Compound & Symmetry & Theory & Remark & Mixing energy relative to La$_2$Pd$_4$Ga$_3$Al$_3$ and La$_2$Pt$_4$Ga$_3$Al$_3$ in the P6/mmm structure [meV atom⁻¹] \\
\hline
La2Pd2Pt2Ga3Al3 & P-3m1 & revTPSS & doubtful: it includes the strain energy of another functional's geometry & -4.569 \\